1. CH3N(CH)CH on Ni(111): rev-vdW-DF2 shortest C–Ni bond length between adsorbate and surface 1.88 Å, shortest N–Ni bond length between adsorbate and surface 2.24 Å, largest C-H bond length inside the adsorbate 1.11 Å, largest C-N bond length inside the adsorbate 1.47 Å
2. CH3CNHCH2 adsorbed on Ni-terminated δ-Ni2Si(100) (axes b < a < c): rev-vdW-DF2 shortest C–Ni bond length between adsorbate and surface 1.88 Å, largest C-N bond length inside the adsorbate 1.46 Å, intramolecular C–C bond length of the adsorbed species 1.50 Å
3. CF2 adsorbate on a clean NiAl(110) substrate, coverage 1.08 × 10¹⁴ cm⁻², molecular state: vdW-DF2 (remark: at best metastable, as a reacted form is lower in r2SCAN+rVV10) shortest bond from adsorbate C to surface Ni 1.83 Å